DFT results

Calculations on tetragonal HfCaN2 (space group P4/nmm) with DFT (PBEsol) (remark: doubtful) yield a CBM effective mass of 0.32 mₑ.

Calculations on monoclinic C4H4Cl2HgN2O (space group P21/c) (at 1.5 GPa) with r²SCAN+rVV10 yield a CBM effective mass of 1.88 mₑ.

Calculations on C8H7BrO2 (space group P-1) (at 6 GPa) with GAM yield a CBM effective mass of 4.70 mₑ.

With vdW-DF, we obtain for monoclinic ruthenium(VIII) oxide (space group C2/c) (-2% biaxial strain in the (100) plane) a CBM effective mass of 2.37 mₑ.